{"compound": "chlorinated rutile TiO2(110), with 2.6 terminal Cl and 2.6 bridging Cl per nm²", "system": "etch step *TiCl + HCl(g) → *TiCl-Cl + H (on 1 O) (HCl splitting its H-Cl bond), 1.15 nm² cell", "method": "ωB97M-V//r2SCAN+rVV10", "remark": "not checked against measurements; includes the strain of a crowded layer; other bonds change too; sensitive to the slab's thickness; the product isn't quite the equation's", "product energy with respect to the separated reactants [eV]": -1.02}
{"compound": "reaction chd* → cyclo[CH2CHCHCHCHCH]* + H* on N/Ti-terminated TiN(100)", "system": "chd: 1,3-cyclohexadiene", "method": "r2SCAN+rVV10//rev-vdW-DF2", "remark": "not checked against measurements", "reaction energy E_rxn, non-interacting separate adsorbates [eV]": 0.00}